We ran HSE06 ΔSCF on r2SCAN+rVV10 geometries on a C atom (in a molecule with no bond to the surface; bonded to 2 C and N) of intact adsorbed aniline on (101)-oriented α-cristobalite SiO2 with a single-silanol surface concentration of 4.9 × 10¹⁴ cm⁻² (at a coverage of 0.61/nm²) (remark: its lab check passed, but had no case like this) and found that its C 1s core-level binding energy (CLBE, from the surface's pre-adsorption vacuum level, aligned to one measured peak) is 291.61 eV.
We ran transition-state theory on ωB97M-V//r2SCAN+rVV10 on the etch step (*Si)2(*SiH)Si(OH) + HCl(g) → (*Si)(*SiH)SiCl(OH) + *SiH (HCl breaking the Si-Si back bond) on Si(100)-(2×1):H,OH in which every dimer carries one OH and one H and every OH sits on the same side of the row (surface unit cell of 1.18 nm²) (remark: r2SCAN+rVV10 missed its lab check on barriers; a lower path may exist) and found that its log10 r (r in s⁻¹ per free site) from the gas phase at 1 Torr, 25 °C is -27.6, its log10 r (r in s⁻¹ per free site) from the gas phase at 1 Torr, 250 °C is -14.5, its log10 r (r in s⁻¹ per free site) from the gas phase at 1 Torr, 600 °C is -7.4, its log10 k_ads→TS (s⁻¹) at 25 °C, adsorbed state as reactant is -24.7, its log10 k_ads→TS (s⁻¹) at 250 °C, adsorbed state as reactant is -8.5 and its log10 k_ads→TS (s⁻¹) at 600 °C, adsorbed state as reactant is 0.2.
When a Zn atom (bonded to 5 O; to 4 O without the defect; 2.82 Å from the defect) at interstitial H (charge +1; as a hydroxyl; nearest metals Ga at 2.5 Å, Zn at 2.7 Å, Zn at 2.7 Å, In at 2.8 Å and Zn at 2.8 Å) in InGaZnO4 quenched into the amorphous state at 3 K ps⁻¹ is calculated with r2SCAN (remark: such values missed their lab check; a learned potential made the glass), the ⁶⁷Zn quadrupolar coupling constant C_Q is 32.7 MHz and the asymmetry parameter of the nuclear quadrupole interaction is 0.36.
We ran DD-RSH-CAM on Ir on Zr's site in ZrO2 (P42/nmc) and found that its photoluminescence linewidth at room temperature for recombination of a valence-band hole with the defect in charge state -1 is 0.68 eV.
When the reaction Al* + 3 F* + 3 Si(CH3)3(OCH3)(g) → Al vacancy + Al(OCH3)3(g) + 3 SiF(CH3)3(g) at a top Al atom (originally bonded to 3 O and 3 F) on fluorinated α-Al2O3(0001), with 15.3 F per nm² (1.37 nm² cell) is calculated with rev-vdW-DF2//r2SCAN+rVV10 (remark: r2SCAN+rVV10 missed its lab check on which materials etch), the overall reaction energy per atom removed is 3.98 eV.
We ran r2SCAN+rVV10 on the band of the wag of NH2 bonded to two Si (one mode per cell) at the reacting site before the step N-MoF5* + NH3 → N-MoF4(NH2)* + HF (earlier: MoF6 binds at N-H and loses F as HF; one surface proton had also moved) on β-Si3N4(0001) with 6.0 NH2 and 6.0 NH per nm² (1.5 nm² cell) (remark: not checked against measurements) and found that its infrared band strength per cell for out-of-plane polarisation is 15 km/mol.
When bis(ethylcyclopentadienyl)ruthenium adsorbed on a full inhibitor layer of (dimethylamino)trimethylsilane (bound by SiMe3(NMe2) + H* → SiC3H9* + C2H7N; 2.5 per nm²) on amorphous HfO2 film surface with an areal OH density of 6.7/nm² (1.19 nm² surface unit cell) is calculated with transition-state theory on rev-vdW-DF2//r2SCAN+rVV10 (remark: not checked against measurements; one patch of a glass that a learned potential made; with estimated vibrations), the kB T² d ln k_des/dT for molecular desorption at 250 °C is 0.66 eV, the log10 of the molecular desorption rate constant in s⁻¹ at 150 °C is 10.3, the log10 of the molecular desorption rate constant in s⁻¹ at 250 °C is 11.9 and the log10 of the molecular desorption rate constant in s⁻¹ at 350 °C is 12.9.
We ran non-spin-polarized r2SCAN+rVV10//rev-vdW-DF2 on the H-transfer step from adsorbed CHCH2CH2C to the Ir(111) surface, CHCH2CH2C* → CCH2CH2C* + H* (remark: the same calculation in rev-vdW-DF2 missed its lab check; these minima needn't be the lowest) and found that its intrinsic forward barrier from the minimum immediately before the transition state is -0.040 eV and its intrinsic reverse barrier from the local minimum adjoining the transition state on the product side is 0.643 eV.
When the etch step *Ru + *Br → RuBr(g) (the Ru is an adatom, and takes Br from the terrace) on Ru(0001) + 1.0 Br nm⁻² (terrace) (surface unit cell of 1.01 nm²) is calculated with rev-vdW-DF2//r2SCAN+rVV10 (remark: not checked against measurements; a structure isn't fully relaxed; its electronic state is in doubt), the reverse reaction barrier with the products still adsorbed is 0.04 eV.
We ran HSE06 ΔSCF on r2SCAN geometries on the O atom (of those within 4 Å) whose 1s level changes most at interstitial H (charge -1) in In-Ga-Zn oxide (amorphous, 4:1:1 metal atomic ratio) (remark: not checked against measurements; a learned potential made the glass; without the cell's charged background, about 0.2 eV higher per unit of positive charge; some sites aren't minima in HSE06; some sites include a lasting rearrangement of the glass; most sites probably have a lower form) and found that its average O 1s binding energy shift of 16 sites with respect to the O average in the defect-free film is -0.37 eV, its O 1s core-level binding energy shift relative to the O average in the defect-free film (minimum over 16 sites) is -1.08 eV, its highest of 16 site-resolved oxygen 1s binding-energy shifts, with the oxygen mean in the defect-free film taken as zero is 0.34 eV, its O 1s core-level binding energy shift relative to the O average in the defect-free film, averaged over the 3 sites bonded to 2 In and 1 Zn is -0.77 eV and its O 1s BE shift vs. the defect-free film's O mean (average of the 3 sites with 4 In as bonded neighbors) is -0.11 eV.
When Ru(Me-amd) adsorbed on Ru/Si-terminated CsCl-type RuSi(110) (Me-amd: N,N'-dimethylacetamidinate) is calculated with optB88-vdW//rev-vdW-DF2 (remark: the same calculation in rev-vdW-DF2 missed its lab check), the ΔE_form (ref. Ru(s), CH4(g), NH3(g), H2(g)) is 4.53 eV.
When one Cl-for-Si substitution 4.4 Å deep in tetragonal WSi2(112) with Si termination is calculated with BEEF-vdW on rescaled rev-vdW-DF2 geometries (remark: the same calculation in rev-vdW-DF2 missed its lab check on pure metals), the substitution energy of Cl for Si (Cl referenced to gas-phase HCl minus ½ H2, Si to solid Si) is 4.28 eV.
We ran r2SCAN+rVV10 on the reaction EtOH → OEt* + H* (by O-H scission, with the H going to the surface's N; EtOH = ethanol) on pristine TiN(100) (1.16 nm² surface unit cell) (remark: this method missed its lab check on barriers) and found that its reaction barrier from the adsorbed state is 0.35 eV and its transition-state level, with the zero of energy at the separated reactants is -0.55 eV.
We ran transition-state theory on HSE06-D3(BJ)//r2SCAN+rVV10 with a ωB97M-V cluster correction on the etch step Cl2(g) → 2 Cl (together on the site's own Si), with the surface's Ge-Si (the named bond) and Si-Cl parted (the first reaction of Cl2 near the Si-Ge back bond of (*Ge)(*Si)SiCl2; once the site has reacted with 1 Cl2) on Si0.5Ge0.5(100)-(2×1), with one Cl on each dimer atom (1.22 nm² cell) (remark: r2SCAN+rVV10 missed its lab check on barriers; a higher saddle may lie on the way; another bond may react more easily; includes the strain of a crowded layer; one random arrangement of the alloy) and found that its log10 r (r in s⁻¹ per free site) from the gas phase at 1 Torr, 25 °C is -14.7, its log10 r (r in s⁻¹ per free site) from the gas phase at 1 Torr, 250 °C is -7.3, its log10 r (r in s⁻¹ per free site) from the gas phase at 1 Torr, 600 °C is -3.3, its log10 k_ads→TS (s⁻¹) at 25 °C, adsorbed state as reactant is -8.2 and its log10 k_ads→TS (s⁻¹) at 250 °C, adsorbed state as reactant is 0.3.
When GB diffusion of Se in the Σ5 (310)[001] symmetric tilt GB of fcc Ag is calculated with PBEsol (remark: the same calculation in r2SCAN missed its lab check; may depend on the cell's width), the diffusion activation energy along [001], including any defect formation is 0.68 eV, the activation energy difference relative to bulk diffusion, along the easiest direction is -0.80 eV and the Qgb − Qv + E_seg (minimum over directions, E_seg < 0 for segregation) is -1.31 eV.
We ran rev-vdW-DF2 on an ordered monolayer of the phosphonic acid C8H19O3P (R-PO(OH)2 → RPO3* + H2, R = octyl) on bare Mo(110) (remark: this kind of calculation missed its lab check) and found that its surface coverage that minimizes the energy per molecule (out of 3.58, 4.09 and 4.77) is 3.58 molecules/nm².